Calculations on K3Cu3As2 in R-3m (+3% biaxial strain in the (0001) plane) with r2SCAN meta-GGA yield a calculated band-gap energy of 1.51 eV.
With DFT (PBEsol), we obtain for tetragonal Cs₃CdCl₅ in I4/mcm a formation enthalpy of -1.74 eV atom⁻¹.
Calculations on tetragonal PbSi₂N₄ in I4̄2d with DFT (PBE) yield a volume of 12.0 Å3/atom.
Calculations on HfTiN2 in P-6m2 with DFT (PBE) yield a mean density of states in a window of roughly ±0.2 eV centred on E_F of 0.269 states/eV per atom.
With DFT (PBEsol), we obtain for trigonal InGa₂N₃ in P3m1 a hole conductivity effective mass (directional harmonic mean) of 0.333 m₀.
Calculations on orthorhombic HfWO₅ in Pmn2₁ (-0.5% uniaxial strain along [001]) with DFT (PBE) yield a calculated band-gap energy of 0.94 eV.
Calculations on trigonal Ni₃Ag₂Cu₃Pd₄ in P3m1 with vdW-DF-C09 (remark: doubtful) yield a mean density of states in a window of roughly ±0.4 eV centred on E_F of 0.888 states/eV per atom and a degree of spin polarisation around E_F of -55.58 %.
With r2SCAN meta-GGA, we obtain for rhombohedral K₂CaCo₂F₈ in R3̄m a maximum spin magnetic moment on a single atom of 2.700 μ_B.